DFT results

Mn11ZrB (space group P1) by r2SCAN meta-GGA => Drude plasma frequency 0.85 eV, square root of the mean-square Fermi velocity 1.07 ×10⁵ m/s, product of resistivity and mean free path 78.3 ×10⁻¹⁶ Ω m², plasma frequency along the direction where it is lowest 0.59 eV, largest principal plasma frequency 1.12 eV, resistivity–mean free path product along the best axis 48.0 ×10⁻¹⁶ Ω m²
Al2NiYb (space group Cmcm) by r2SCAN meta-GGA => Drude plasma frequency 3.01 eV, square root of the mean-square Fermi velocity 2.10 ×10⁵ m/s, product of resistivity and mean free path 14.7 ×10⁻¹⁶ Ω m², plasma frequency along the direction where it is lowest 2.65 eV, largest principal plasma frequency 3.38 eV, resistivity–mean free path product along the best axis 11.7 ×10⁻¹⁶ Ω m²